Calculated properties

| Formula | Case | Functional | Remark | Result |
|---|---|---|---|---|
| hydroxyl-covered wurtzite ZnO(0001) (bridging OH coverage 5.6 nm⁻²) | reaction [C4H9S]* + HfCl4 → Cl* + [C4H9S]HfCl3 at a full inhibitor layer of butanethiol (bound by BuSH + OH* → C4H9S* + H2O; 5.5 per nm²), less one molecule per cell,, in-plane cell area 1.44 nm², pressure of the gas 10 Pa | transition-state theory on optB88-vdW//r2SCAN+rVV10 | not checked against measurements; no saddle was found; other bonds change too; the adsorbed product is only the whole precursor, with a bridging ligand; the polar slab has an unscreened field; the products lie above the transition state; with estimated vibrations | log10 of the net rate per site in s⁻¹ at 150 °C, ignoring competing reactions -11.8; log10 of the net rate per site in s⁻¹ at 250 °C, ignoring competing reactions -8.4; log10 of the net rate per site in s⁻¹ at 350 °C, ignoring competing reactions -6.1 |
| (110) face of molybdenum with a half monolayer of atomic oxygen adsorbed in threefold hollow positions (2×1 periodicity) | reaction MoO2Cl2 → MoO2Cl* + Cl* at a full inhibitor layer of butanethiol (bound by BuSH → C4H9S* + ½ H2; 5.0 per nm²), simulation cell cross-section 1.82 nm² | optB88-vdW//r2SCAN+rVV10 | not checked against measurements; from a constrained structure, not a true saddle; the inhibitors move aside, over an unknown barrier; the top may be a constrained point on the way into the layer | apparent activation energy relative to the separated reactants 0.35 eV; change in transition-state energy due to the inhibitor (inhibited − uninhibited, most favorable site on each) 2.09 eV |